Calculated properties

[rev-vdW-DF2] CH2OH adsorbed on Rh(111) with an F precoverage of 11.9 nm⁻², slab cell with a surface area of 1.01 nm² (remark: this method missed its lab check on clean surfaces; includes a transfer of charge that depends on the cell, and is probably overstated): formation energy (against CH4(g), H2O(g) and H2(g)) = -0.05 eV
[DD-r2SCAN] zinc-blende GaAs (F-43m), complex formed by arsenic on the gallium site and substitutional beryllium on the gallium site, charge-state-specific ground-state geometry: lowest principal value of the elastic dipole (positive if it expands the crystal) (charge +1, Fermi level at the valence band top) = -3.8 eV, middle principal value of the elastic dipole (positive if it expands the crystal) (charge +1, Fermi level at the valence band top) = -3.7 eV, highest principal value of the elastic dipole (positive if it expands the crystal) (charge +1, Fermi level at the valence band top) = -3.3 eV
[HSE06-D3(BJ)//r2SCAN+rVV10] hydroxylated anatase TiO2(001), OH_t density = 4.7 nm⁻² (t = terminal), reaction O-H* + O-TiI3* → (O)2TiI2* + HI (later ligand exchange; following O-H* + TiI4 → O-TiI3* + HI; the grafted Ti is bonded to one O and one OH of the surface), in-plane supercell area 1.28 nm² (remark: not checked against measurements): reaction energy (to the separated products) = 0.49 eV, reaction energy (to the adsorbed products, before desorption) = 0.06 eV, desorption energy of the gaseous product = 0.43 eV
[PBEsol on HSE06 geometries] zinc-blende Si0.5Ge0.5, complex formed by substitutional phosphorus on the germanium site and an oxygen interstitial defect, an ordered alloy, charge 0, spin 1/2, about Cs symmetry, nucleus: Ge with 4 Si at 2.40 to 2.41 Å, 7.86 Å from the atom with the most spin, mean of 4 alike (remark: this charge is never the stable one; probably depends on the cell's size; sensitive to the k-mesh; rough, as it's sensitive to the k-mesh; the isotropic part lacks core polarization): isotropic ⁷³Ge hyperfine coupling a = -13.6 MHz, axial ⁷³Ge hyperfine coupling b (A∥ = a + 2b) = -0.16 MHz
[harmonic transition-state theory on RPBE//rev-vdW-DF2] (CH3)2NNH2(ads) → CH3N(CH2)NH2(ads) + H(ads) on Ru(0001) at a PhEt precoverage of 1.3 nm⁻², 1.59 nm² cell, PhEt: ethylbenzene (remark: may be too fast, as any rise to the separated fragments isn't counted): log10 of the forward rate constant in s⁻¹ (200 °C) = 1.0, log10 of the forward rate constant in s⁻¹ (300 °C) = 3.0, log10 of the forward rate constant in s⁻¹ (400 °C) = 4.5
[PBEsol] Co_5/SiO2(101) (α-cristobalite, 2.4 OSiMe3 nm⁻², 2.4 OH nm⁻²), minimum-energy configuration found, non-reacted with the surface (remark: the same calculation in r2SCAN+rVV10 missed its lab check; may include a change of the surface itself; an atom lies within the surface; rests on an intact structure that is metastable against reacting with the surface): binding energy per atom against isolated adatoms (positive if bound) = 2.51 eV, energy to detach one atom as an isolated adatom = 2.72 eV, energy per atom relative to the bulk metal = 2.62 eV, binding energy per atom against free atoms (positive if bound) = 3.20 eV, energy to split into adsorbed clusters of 3 and 2 atoms = 3.15 eV
[rev-vdW-DF2] bare Mo(110), band of the antisymmetric N-C stretch of CH bonded to two C and N (mixed with the rock of CH3 bonded to C; C-C stretch of CH3 bonded to C; one mode per cell) at the reacting site after the step SiH3(NiPr2) → SiH3* + NiPr2*, 1.1 nm² cell (remark: not checked against measurements; the product may have lower forms): infrared intensity (per cell, field normal to the surface) = 0.0 km/mol
[optB86b-vdW on r2SCAN geometries] Al3Ru2 (I4/mmm), gold diffusion by exchange with a vacancy, Ru-substitutional, in a pair with V_Ru, rich limits at Δμ_i = 0 or zero vacancy formation energy, whichever is reached first, without other compounds (remark: the same calculation in r2SCAN missed its lab check; an upper bound; diffusion in real samples may be far faster): activation energy of diffusion with equilibrium vacancies (Ru-rich) = 5.40 eV, activation energy of diffusion with equilibrium vacancies (Al-rich) = 3.73 eV
[rev-vdW-DF2] SiI* → I* + Si* on Co/Si-terminated CoSi2(110): Si-I distance in the transition state (breaking bond) = 3.06 Å, magnitude of the transition state's imaginary frequency (rigid slab) = 29 cm-1, net Bader charge on the adsorbate in the transition state = -0.03 e, zero-point correction to the forward barrier = -0.02 eV
[ωB97M-V//r2SCAN+rVV10] hydroxylated monoclinic ZrO2(-111) with 4.5 bridging OH/nm², reaction (O)2Zr(NMe2)2* + H2O → (O)2Zr(NMe2)(OH)* + HNMe2 (co-reactant's ligand exchange; following O-H* + Zr(NMe2)4 → O-Zr(NMe2)3* + HNMe2 and then O-H* + O-Zr(NMe2)3* → (O)2Zr(NMe2)2* + HNMe2; the grafted Zr is bonded to four O of the surface), in-plane supercell area 1.33 nm² (remark: r2SCAN+rVV10 missed its lab check on barriers; a higher saddle may lie on the way; the path ends above the lowest product, and the step's own rise may be far lower; the saddle covers only a later part of the step): overall barrier (largest rise from any state to a later one, desorption included) = 1.69 eV
[r2SCAN] 4H polytype of SiC (P6₃mc) with cadmium substituted for 2.78% of its silicon atoms (1.3×10²¹ dopants per cm³), periodic array of neutral dopants, site beside 4 C (hexagonal), at the undoped r2SCAN lattice, a competing form, moved to the site beside 4 C (quasi-cubic), site symmetry 3m (remark: not checked against measurements): energy relative to the preferred form with site symmetry 3m = 0.02 eV, mean nearest-neighbor distance of Cd = 2.157 Å, shortest nearest-neighbor distance of Cd = 2.153 Å, longest nearest-neighbor distance of Cd = 2.158 Å, displacement of Cd from the lattice site = 0.02 Å, magnetic moment per dopant = 1.99 μB
[LAK with a full core hole on r2SCAN geometries] amorphous In-Zn mixed oxide with a molar In-to-Zn ratio of 5:1, O atom (neighbours Zn at 2.06 Å (which has 5 O), In at 2.15 Å (5 O), In at 2.24 Å (6 O), In at 2.40 Å (5 O); 3.84 Å from the defect) at an O vacancy (charge 0; the missing O was bonded to 4 In; nearest metals In at 1.8 Å, In at 2.0 Å, In at 2.8 Å, In at 2.8 Å and In at 3.7 Å) (remark: such values missed their lab check; a learned potential made the glass; the structure isn't a minimum in HSE06; it may ionize in a larger cell; includes a lasting rearrangement of the glass): shift of the onset of the O K-edge absorption (relative to the same atom without the defect) = -0.07 eV, shift of the centroid of the O K-edge absorption (relative to the same atom without the defect) = 0.27 eV
[r2SCAN] a-In–Ga–Zn–O with cation ratio In:Ga:Zn = 2:3:1, In atom (bonded to 6 O; 2.96 Å from the defect) at an O vacancy (charge +2; the missing O was bonded to 1 In and 2 Ga; nearest metals Ga at 1.9 Å, Ga at 2.3 Å, In at 2.5 Å, In at 3.0 Å and Ga at 3.2 Å) (remark: not checked against measurements; a learned potential made the glass; without the cell's charged background, about 0.2 eV higher per unit of positive charge; with the core hole its sign may differ): initial-state In 1s binding-energy shift (relative to its element's mean in the defect-free film) = -0.09 eV, initial-state In 1s binding-energy shift (relative to the same atom without the defect) = 0.21 eV
[DLPNO-CCSD(T)/CBS//B3LYP-D4 plus ωB97M-V/SMD solvation] aqueous-phase reaction of Sc(OH)2(NHScCl2(H2O))(H2O) with H2O2 to give ScCl2(OOH)(H2O) and Sc(OH)2(NH2)(H2O), 1 M undissociated species in pure water, implicit solvent only (remark: checked against only a few measurements): Gibbs energy of reaction at 25 °C = -61.8 kJ/mol
[r2SCAN ΔSCF on r2SCAN+rVV10 geometries] hydroxylated wurtzite-phase ZnO(10-10) carrying 3.0 terminal and 3.0 bridging OH with 3.0 co-adsorbed H2O per nm², N atom (in C6H18N3Zr; bonded to 2 C and Zr; one of 3 alike) of the adsorbed product of the step O-H* + Zr(NMe2)4 → O-Zr(NMe2)3* + HNMe2, adsorbed at an areal density of 0.75/nm² (remark: not checked against measurements; the product may have lower forms): core-level N 1s binding-energy shift (relative to N bonded to 2 C and Zr in gaseous Zr(NMe2)4) = -0.77 eV, initial-state part of the N 1s shift (relative to N bonded to 2 C and Zr in gaseous Zr(NMe2)4) = -0.03 eV, final-state (screening) part of the N 1s shift (relative to N bonded to 2 C and Zr in gaseous Zr(NMe2)4) = -0.74 eV
[TASK] an O vacancy near the interface of amorphous SiO2 on β-Ga2O3(-201), 1.0 Å into the β-Ga2O3 from interface 1 (remark: one site in one model; shallow levels aren't counted): stable charge with the Fermi level at the VBM of β-Ga2O3 = 2 e
[harmonic transition-state theory on optB88-vdW//rev-vdW-DF2] reaction Ru(Me-amd)2(CO)2* → Ru(Me-amd)(CO)2* + Me-amd* on Al-terminated RuAl(100) precovered with 1.9 CH3CH(CH2)CH3 per nm², 1.61 nm² cell, Me-amd: N,N'-dimethylacetamidinate (remark: the same calculation in rev-vdW-DF2 missed its lab check on clean surfaces' barriers; the barrier may be far too high, as the path may not begin at the reactant's lowest pose; DFT didn't follow the whole path; may be too fast, as any rise to the separated fragments isn't counted): log10 of the forward rate constant in s⁻¹ (200 °C) = 2.2, log10 of the forward rate constant in s⁻¹ (300 °C) = 4.0, log10 of the forward rate constant in s⁻¹ (400 °C) = 5.2, log10 of the reaction probability per collision from the gas (300 °C, if the layer doesn't block it) = 0.0
[r2SCAN] amorphous In-Ga-Zn oxide (In:Ga:Zn = 10:1:1), In atom (with a share of the trapped electrons; neighbours O at 2.14, 2.20, 2.22 and 2.35 Å; nearest metal In at 2.92 Å; 1.78 Å from the defect) at an O vacancy with one H 2.1 Å away (charge -1; as H on metal; the missing O was bonded to 3 In and 1 Zn; the metals nearest to the vacant site are In at 1.6 Å, In at 1.8 Å, Zn at 2.4 Å, In at 2.8 Å and In at 3.5 Å) (remark: not checked against measurements; a learned potential made the glass; it may ionize in a larger cell; metals trap two of the electrons, and in HSE06 such forms are almost never as stable as charge +1; without the cell's charged background, about 0.2 eV higher per unit of positive charge; with the core hole its sign may differ): initial-state In 1s binding-energy shift (relative to its element's mean in the defect-free film) = 0.31 eV, initial-state In 1s binding-energy shift (relative to the same atom without the defect) = 0.39 eV
[r2SCAN with a full core hole] amorphous In-Ga mixed oxide with a molar In-to-Ga ratio of 1:5, O atom (neighbours Ga at 1.81 Å (which has 4 O), Ga at 1.86 Å (4 O), Ga at 2.11 Å (5 O)), pristine structure from quench run 6, 1 eV line broadening, absolute energy scale set by the measured peak of ZnO (remark: such values missed their lab check; a learned potential made the glass): onset of the O K-edge absorption (where the cross-section reaches 0.25 Mb) = 532.59 eV, centroid of the O K-edge absorption (over 528 to 548 eV) = 539.09 eV, peak energy of the O K-edge absorption (1st of 3 peaks) = 534.2 eV, peak energy of the O K-edge absorption (2nd of 3 peaks) = 539.7 eV, peak energy of the O K-edge absorption (3rd of 3 peaks) = 544.8 eV
[r2SCAN] yttrium-doped HfO2 in the polar Pca2_1 phase, Y on 12.5% of cation sites with compensating V_O on 3.12% of O sites, (111) film, biaxial strain ε = -2%, one quasi-random cation arrangement in a Hf28Y4O62 cell (remark: not checked against measurements): mean static permittivity (at fixed strain) = 21.3, static permittivity normal to the film (at fixed strain) = 22.3, mean optical permittivity = 4.57, static permittivity along the long axis a (at fixed strain) = 18.9, static permittivity along b (at fixed strain) = 22.0, static permittivity along the polar axis c (at fixed strain) = 22.9
[PW6B95-D3(BJ)//ωB97X-D3(BJ)] gas-phase ligand-exchange reaction MoBr4 + SiH(CH3)3 → MoHBr3 + SiBr(CH3)3 (remark: not checked against measurements): reaction enthalpy at 298 K = 14.7 kJ/mol
[HSE06 ΔSCF on r2SCAN geometries] alpha-Al2O3, complex formed by substitutional silicon on the aluminum site and substitutional yttrium on the aluminum site, charge +1, atom: Si with 6 O at 1.79 to 1.86 Å, part of the defect (remark: such values missed their lab check; the frozen core may make Si's shifts 10 to 20% too large): core-level Si 2p binding-energy shift (relative to Si on Al's site at charge +1) = -0.15 eV
[HSE06] C-type La2O3, substitutional tin on the lanthanum site, Wyckoff 8a site, 6-fold coordinated by O, mean neighbour distance 2.45 Å (remark: this method missed its lab check): highest stable charge = 1 e, lowest stable charge = -3 e
[ωB97M-V//ωB97X-D3(BJ)] gas-phase dissociative ionization e⁻ + Mg(OiPr)2 → Mg(OiPr)⁺ (rearranged) + OiPr + 2 e⁻ (remark: not checked against measurements): thermochemical threshold energy at 0 K = 11.15 eV
[r2SCAN] AlNi2Lu2 (Immm) (remark: not checked against measurements): share of the Fermi surface area (open sheets) = 56 %, share of the Fermi surface area (closed hole pockets) = 36 %, share of the Fermi surface area (closed electron pockets) = 8 %
[optB86b-vdW on r2SCAN geometries] HfB2 (P6/mmm), La on Hf's site, rich limits set by the pure elements or spontaneous vacancies, ignoring other compounds (remark: not checked against measurements; may not be converged with the cell's size): solution energy (Hf-rich, La from bulk La) = 4.41 eV, solution energy (B-rich, La from bulk La) = 1.29 eV
[DD-PBE0 on HSE06 geometries] monoclinic HfO2 (P21/c), Ba on Hf's site next to Ta on Hf's site, charge -2, spin 1/2, about C1 symmetry, nucleus: Ba with 7 O at 2.36 to 2.59 Å, part of the defect, 3.35 Å from the atom with the most spin: net spin on the atom (in its Voronoi cell) = 0.001 electrons
[HSE06 on r2SCAN geometries] amorphous Ga-Zn mixed oxide with a molar Ga-to-Zn ratio of 5:1, O atom (bonded to 3 Ga; 2.81 Å from the defect) at interstitial H (charge -1; as H on metal; nearest metals Ga at 1.6 Å, Ga at 1.6 Å, Ga at 2.9 Å, Ga at 3.0 Å and Ga at 3.3 Å) (remark: such values missed their lab check; a learned potential made the glass; usually not the lowest form at this charge): quadrupole coupling C_Q of ¹⁷O = 6.23 MHz
[TASK] V_O defect in the interface region of a-HfO2 on a-Al2O3, d = 4.1 Å from interface 1 into a-HfO2, local coordination 3 × Hf (remark: one site in one model; the same calculation in HSE06 missed its lab check): effective correlation energy U (charge 0) = 1.30 eV, effective correlation energy U (charge -1) = 0.16 eV
[G0W0@ωB97X-D3(BJ)//ωB97X-D3(BJ)] gaseous BCl3(py), name: trichloro(pyridine)boron (remark: not checked against measurements): binding energy of occupied level 17 (counted from the highest, with levels of like energy grouped) = 22.1 eV, binding energy of occupied level 18 (counted from the highest, with levels of like energy grouped) = 24.0 eV, binding energy of occupied level 19 (counted from the highest, with levels of like energy grouped) = 24.1 eV, binding energy of occupied level 20 (counted from the highest, with levels of like energy grouped) = 25.3 eV, binding energy of occupied level 21 (counted from the highest, with levels of like energy grouped) = 25.7 eV, binding energy of occupied level 22 (counted from the highest, with levels of like energy grouped) = 26.8 eV
[transition-state theory with Eckart tunneling on CCSD(T)//ωB97X-D3(BJ)] the gas-phase ligand exchange InF3 + SiCl(CH3)3 → InClF2 + SiF(CH3)3 (remark: not checked against measurements; overstated, as the saddle lies below the reactants; its basis overbinds saddles with such heavy atoms, so the barrier is probably too low): log10 of the rate constant in cm³ molecule⁻¹ s⁻¹ (100 °C, high-pressure limit) = -9.7, log10 of the rate constant in cm³ molecule⁻¹ s⁻¹ (200 °C, high-pressure limit) = -10.3, log10 of the rate constant in cm³ molecule⁻¹ s⁻¹ (300 °C, high-pressure limit) = -11.0, log10 of the rate constant in cm³ molecule⁻¹ s⁻¹ (400 °C, high-pressure limit) = -11.5
[RPBE//r2SCAN+rVV10] α-AlF3(01-12) at its sixfold site, reaction Al* + 3 F* + HI(g) → Al vacancy + AlF2I(g) + HF(g) at a top Al atom (originally bonded to 6 F), 1.92 nm² cell (remark: r2SCAN+rVV10 missed its lab check on which materials etch): overall reaction energy per atom removed = 3.59 eV